Computed values

formula & system & functional & remark & result \\
\hline
4-layer stack of BN in Ab Bc Cb Ba stacking & sites lettered from the bottom, anions in capitals & optB86b-vdW & not checked against measurements; this method probably binds layers somewhat too strongly & layer-layer binding energy per vdW interface 25.27 meV Å⁻² \\
5-layer WS$_2$ slab in AbA CaC AcA CaC AcA registry & sites lettered from the bottom, anions in capitals & optB86b-vdW & not checked against measurements; this method probably binds layers somewhat too strongly & layer-layer binding energy per vdW interface 25.33 meV Å⁻² \\
multilayer MoSe$_2$ with 4 layers in an AbA–CaC–BcB–CbC arrangement & sites lettered from the bottom, anions in capitals & rev-vdW-DF2 & not checked against measurements; sensitive to the choice of valence shells & layer-layer binding energy per vdW interface 22.73 meV Å⁻² \\
HfS$_2$-supported HfSSe layer (S-Hf-Se bottom to top) under the AbC AcB → AbC BaC sliding transition & sites lettered from the bottom, anions in capitals, strained to a common lattice & optB86b-vdW & not checked against measurements; sensitive to the choice of valence shells & E$_{bind}$ in the AbC BaC configuration 20.67 meV Å⁻²; energy barrier for layer sliding, leaving AbC BaC stacking 12.43 meV per unit cell; sliding energy barrier per unit area, starting from AbC BaC stacking 1.083 meV Å⁻²; energy barrier for layer sliding, leaving AbC AcB stacking 11.16 meV per unit cell; peak interlayer shear stress (AbC BaC start) 254 MPa \\
bilayer of H-MoSTe (Te-Mo-S from the bottom) on MoSe2 sliding from AbA BcB to AbA CaC stacking & sites lettered from the bottom, anions in capitals, strained to a common lattice & r²SCAN+rVV10 & not checked against measurements & binding energy between AbA CaC-stacked layers 21.75 meV Å⁻²; energy barrier along the sliding pathway from the AbA CaC-stacked structure 17.32 meV per unit cell; E$_{barrier}$/area for interlayer sliding from AbA CaC 1.808 meV Å⁻²; sliding barrier out of AbA BcB stacking 10.61 meV per unit cell; maximum interlayer shear stress for sliding out of AbA CaC stacking 448 MPa \\
6-layer WSe$_2$ stack with AbA CaC AbA BcB AbA BcB stacking & sites lettered from the bottom, anions in capitals & rev-vdW-DF2 & not checked against measurements; sensitive to the choice of valence shells & layer-layer binding energy per vdW interface 22.49 meV Å⁻² \\
4-layer GaS in the AbbA-BccB-AbbA-BaaB stacking order & sites lettered from the bottom, anions in capitals & r²SCAN+rVV10 & not checked against measurements & layer-layer binding energy per vdW interface 15.58 meV Å⁻²; electrostatic potential difference (vacuum above minus vacuum below) 0.5 mV; 2D sheet polarization normal to the plane (positive toward the top) 0.004 pC/m \\